Calculated properties

Q: What does r2SCAN on HSE06 geometries give for the gallium–sulfur complex (Ga_Ge–S_Ge) in diamond-cubic Ge (at the measured lattice, charge 0, spin 1/2, about C3v symmetry, nucleus: Ge with 3 Ge at 2.45 to 2.46 Å and 1 S at 2.48 Å, with the most spin, mean of 3 alike) (remark: the cell is far too small for this state; sensitive to the k-mesh; the isotropic part lacks core polarization)?
A: The a_iso(⁷³Ge) is -52.2 MHz and the b(⁷³Ge) (hyperfine tensor with A∥ = a + 2b) is -4.98 MHz.

Task: estimate the HISS result for fluorine substituting for oxygen in amorphous indium gallium zinc oxide (In:Ga:Zn = 2:1:1) (parent site O, CN = 4: Zn (1.98 Å), In (2.07, 2.15, 2.28 Å)) (remark: a learned potential made the glass; not checked against measurements; one site in one model).
Answer: Fermi level, counted upwards from the conduction band minimum, at which the ion takes two electrons and parts into a neutral O vacancy and a distant ion (charge +1) 0.27 eV

Task: estimate the CCSD(T) with measured sublimation enthalpies result for the reaction Rh(acac)(cod)(g) → Rh(s) + 11/2 C2H2(g) + 2 CO(g) + 4 H2(g) (acac: acetylacetonate, cod: 1,5-cyclooctadiene).
Answer: ΔH(298 K) of reaction 13.63 eV

Task: estimate the PBEsol ΔSCF on r2SCAN+rVV10 geometries result for a Si atom (bonded to 4 F) of intact adsorbed SiF4 on fluorinated monoclinic HfO₂(1̄11) surface (18.3 F/nm²) (areal coverage of 0.76 per square nanometer) (remark: its lab check passed, but had no case like this; the surface is metastable, as it has a lower form).
Answer: binding energy Eb of the silicon 2p3/2 level with respect to the vacuum level of the surface without adsorbates (calibrated to one measured line) 111.22 eV

Task: estimate the DD-r2SCAN + one-dimensional multiphonon theory with HSE06 coupling result for a zirconium-site vacancy in ZrSiO₄ [I4₁/amd, tetragonal] (net spin moment: 0 μB for charge 0, 1 μB for charge -1, metastable defect configuration for charge -1) (remark: a lower electronic state was found; one charge is never the lowest (negative U); the carrier changes its orbital on the way; near or past the s-wave limit, so it only shows fast capture; such values missed their lab check badly, and real capture can be far faster).
Answer: σp (direct multiphonon, 300 K, q = -1) 2.2e-13 cm²

Task: estimate the HSE06 on r2SCAN geometries result for an O atom (bonded to 2 In and 2 Zn at 1.98 to 2.35 Å) in a-InGaZnO (In:Ga:Zn = 5:1:6) (quenched structure 7, no defects) (remark: such values missed their lab check; a learned potential made the glass).
Answer: ¹⁷O quadrupole coupling C_Q (eQV_zz/h) 2.37 MHz

Task: estimate the PBEsol ΔSCF on r2SCAN+rVV10 geometries result for a C atom (bonded to 2 H, N and C) of intact adsorbed AlH3(NEtMe2) on bare Cu(111) slab (areal coverage of 1.14 per square nanometer) (remark: its lab check passed, but had no case like this; at best metastable, as a reacted form is lower; the hole is probably overscreened in this small cell).
Answer: EB(C 1s) (EF = 0, calibrated to one experimental line) 286.19 eV

Q: What does RPBE//rev-vdW-DF2 give for the reaction Sc(acac)3* → Sc(CH3C(O)CHC(CH2)O)(acac)2* + H* on Al/Sc-terminated Al3Sc(111) precovered with 15.3 Al per nm² (2.03 nm² cell, acac: acetylacetonate) (remark: the surface itself rearranges; an adsorbed state may be short-lived; the layer rearranges into a higher form than its reference, and a lower one may exist; the reactant is unbound in this method, so this means little)?
A: The forward barrier Ea,fwd, referenced to the adsorbed reactant is 1.44 eV.

Q: What does r2SCAN meta-GGA give for the zirconium–hydrogen complex (Zr_Y–Hᵢ) in bixbyite Y₂O₃ (charge -1, C1 symmetry, local vibrational mode: the 3rd highest of 3)?
A: The harm. freq. is 954 1/cm and the harmonic frequency with the defect's H replaced by D is 701 1/cm.

Task: estimate the RPBE//rev-vdW-DF2 result for the reaction Ir(MeCp)(chd)* → Ir(MeCp)* + chd* on Ir(211) precovered with 5.5 H per nm² (1.82 nm² cell, chd: 1,3-cyclohexadiene) (remark: the clean surface's value is doubtful).
Answer: ΔETS relative to the clean surface (gas-phase reference for both) 1.46 eV

Q: What does r2SCAN+rVV10 with HSE06 band edges + a hydrogenic model with r2SCAN's band mass give for a lithium interstitial defect in GaSb-I (at the chemical-potential limit giving the lowest formation energy, Δμ(Li) = -0.85 eV (elemental reference)) (remark: an unsure finite-size correction; a lower state may be missing; not checked against measurements)?
A: The ΔEf(q = 0) with the Fermi energy at the VBM is 0.87 eV.

Task: estimate the RPBE result for W diffusion along the Σ11 (113)[1-10] symmetric tilt grain boundary in bcc Mo (remark: the same calculation in r2SCAN missed its lab check).
Answer: activation energy for diffusion along [11̄0] (including any defect formation energy) 2.21 eV, activation energy for diffusion along [332̄] (including any defect formation energy) 2.44 eV, activation energy difference relative to bulk diffusion, along the easiest direction -2.00 eV and difference between grain-boundary and bulk activation energies plus segregation energy (lowest-barrier direction) -1.99 eV